formula	symmetry	case	theory	remark	result
alpha-quartz SiO2	P3221	Sn on Si's site next to Zr on Si's site, in its lowest form at each charge	r2SCAN	the pair may not be bound; not checked against measurements	relaxation volume ΔV$_{rel}$ of the 0 charge state 34.7 Å3; formation energy sensitivity to equibiaxial tensile strain in the (001) plane for the defect with charge 0, ∂E$_{form}$/∂ε -149 meV/%; dE_f/dε for uniaxial stress ∥ [100] (ε > 0 in tension, q = 0, min. over orientations) -96 meV/%; dE_f/dε for uniaxial stress ∥ [100] (ε > 0 in tension, q = 0, max. over orientations) -23 meV/%
periclase (magnesium oxide)	-	Li$_\text{Mg}$–B$_\text{Mg}$, ground-state configuration in each charge state	HSEsol	not checked against measurements	relaxation volume (charge state +1, electron reservoir at the VBM) 1.3 Å3; relaxation volume for q = +1, E$_F$ at the CBM 11.4 Å3
monoclinic zirconia	-	Y$_\text{Zr}$–Cl$_\text{O}$, ground-state configuration in each charge state	r2SCAN	not checked against measurements	relaxation volume (charge state -1, electron reservoir at the VBM) 10.9 Å3; relaxation volume for q = -1, E$_F$ at the CBM 10.8 Å3
beta-gallium oxide	-	Zn$_\text{Ga}$–Be$_\text{Ga}$, ground-state configuration in each charge state	HSE06	not checked against measurements	relaxation volume (charge state -1, electron reservoir at the VBM) -3.1 Å3; relaxation volume for q = -1, E$_F$ at the CBM -10.5 Å3
α-alumina	-	Mg$_\text{Al}$–Ca$_\text{Al}$, ground-state configuration in each charge state	r2SCAN	the pair may not be bound; not checked against measurements	relaxation volume (charge state -2, electron reservoir at the VBM) 17.4 Å3; relaxation volume for q = -2, E$_F$ at the CBM 1.5 Å3; slope of defect formation energy vs. (001) biaxial tensile strain, charge state -2, Fermi level at VBM -698 meV/%; strain sensitivity of the defect formation energy under [100] uniaxial tensile stress, signed minimum over orientations (q = -2, Fermi level at VBM) -259 meV/%; maximum strain derivative of the defect formation energy over orientations, uniaxial tension along [100], charge state -2, Fermi level at the VBM -234 meV/%
cuprous oxide (Cu$_2$O)	Pn$\bar{3}$m	H$_\text{i}$–Zn$_\text{Cu}$, ground-state configuration in each charge state	DD-r²SCAN	not checked against measurements	relaxation volume ΔV$_{rel}$ of the 0 charge state 4.1 Å3; lowest (most negative or least positive) strain derivative of the formation energy among defect orientations, (001) biaxial tension, q = 0 -30 meV/%; (dE_f/dε_∥)_max over orientations, (001) biaxial strain, tension positive, q = 0 37 meV/%; dE_f/dε for uniaxial stress ∥ [110] (ε > 0 in tension, q = 0, min. over orientations) -10 meV/%; dE_f/dε for uniaxial stress ∥ [110] (ε > 0 in tension, q = 0, max. over orientations) 15 meV/%
zinc-blende ZnS	F-43m	interstitial Li, in the lowest form on its migration path	PBEsol	not checked against measurements	relaxation volume (charge state +1, electron reservoir at the VBM) 10.9 Å3; relaxation volume for q = +1, E$_F$ at the CBM 19.7 Å3
monoclinic HfO2	P21/c	C on O's site next to Nb on Hf's site, in its lowest form at each charge	HSE06	not checked against measurements	relaxation volume (charge state +2, electron reservoir at the VBM) 0.7 Å3; relaxation volume for q = +2, E$_F$ at the CBM 0.8 Å3
ordered Hf$_{0.5}$Zr$_{0.5}$O$_2$	Pc	O$_\text{i}$–Ta$_\text{Hf}$, chemically ordered alloy, most stable configuration at every charge state	DD-r²SCAN	not checked against measurements	relaxation volume (charge state -2, electron reservoir at the VBM) 5.8 Å3; relaxation volume for q = -2, E$_F$ at the CBM 1.5 Å3
A-lanthanum oxide	-	V$_\text{La}$–Zr$_\text{La}$, ground-state configuration in each charge state	DD-r²SCAN	not checked against measurements	relaxation volume (charge state -2, electron reservoir at the VBM) 0.9 Å3; relaxation volume for q = -2, E$_F$ at the CBM 0.0 Å3; slope of defect formation energy vs. (001) biaxial tensile strain, charge state -2, Fermi level at VBM -45 meV/%; strain sensitivity of the defect formation energy under [100] uniaxial tensile stress, signed minimum over orientations (q = -2, Fermi level at VBM) -15 meV/%; maximum strain derivative of the defect formation energy over orientations, uniaxial tension along [100], charge state -2, Fermi level at the VBM 1 meV/%
RhSi	Pnma	S migration by the interstitial mechanism, on the way S takes a site of Si and pushes that atom out, at the highest saddle for diffusion in three dimensions, S next to 5 Rh and 3 Si	r2SCAN	rough, from a coarse k-mesh	Ω$_{rel}$ 18.5 Å3
AlTi$_2$C	P6$_3$/mmc	He at a vacancy trap on the Ti sublattice, He with 3 Ti neighbors, one Al vacates its site to form the antisite Al_Ti	r2SCAN	rough, from a coarse k-mesh	Ω$_{rel}$ -1.4 Å3